{"compound": "Sr2AlSn3", "space_group": "Cm", "method": "DFT-r2SCAN", "electrons per atom (filled shells, Al 3p)": 2.3, "band centre from the Fermi level (filled shells, Al 3p) [eV]": -3.18, "electrons per atom (filled shells, Sn 5s)": 1.6, "band centre from the Fermi level (filled shells, Sn 5s) [eV]": -7.43, "electrons per atom (filled shells, Sn 5p)": 3.1, "band centre from the Fermi level (filled shells, Sn 5p) [eV]": -2.68}
{"compound": "Tl3IrF7", "space_group": "#8", "method": "DFT-HSE06", "calculated least direct gap [eV]": 1.58}